Computed values

1. monoclinic zirconium oxide, La dopant on a Zr site, charge 0, spin 1/2, about C1 symmetry, nucleus: Zr with 7 O at 2.04 to 2.26 Å, 3.18 Å from the atom with the most spin: r2SCAN on HSE06 geometries (remark: a lower, rearranged state exists; the isotropic part is numerically unsure by about 3 MHz; the isotropic part lacks core polarization; in a test radical the isotropic part was over 25% off the all-electron value) isotropic ⁹¹Zr HFCC 4.33 MHz
2. HfZrO4 (hafnium zirconate) (space group Pc, No. 7), interstitial N atom, polar orthorhombic phase, Hf and Zr in alternate (001) planes, charge +2, spin 1/2, about C1 symmetry, nucleus: Zr with 6 O at 2.06 to 2.25 Å and 1 N at 2.16 Å, 2.16 Å from the atom with the most spin: PBEsol on HSE06 geometries (remark: the isotropic part is numerically unsure by about 3 MHz; the isotropic part lacks core polarization) isotropic ⁹¹Zr HFCC 3.62 MHz